First-principles data

Zn3Ga2O6 [R3m], +1.5% shear strain between [11-20] and [1-100] | DFT (PBE) | hole mass (harmonic mean over directions) 0.963 m_e | energy relative to the unstrained cell 0.320 meV/atom | shear stress 0.586 GPa
Cd3ZnSe4 [P3m1], +1.5% uniaxial strain along [11-20] | DFT (PBEsol) | hole mass (harmonic mean over directions) 0.171 m_e | energy relative to the unstrained cell 0.793 meV/atom | uniaxial stress, positive in tension 0.684 GPa
F5LiNa4 [R-3m] | WC (remark: doubtful) | hole mass (harmonic mean over directions) 8.368 m_e
pyrochlore La2O7Zr2, +3% [001] uniaxial strain | r2SCAN meta-GGA (remark: doubtful) | hole mass (harmonic mean over directions) 0.830 m_e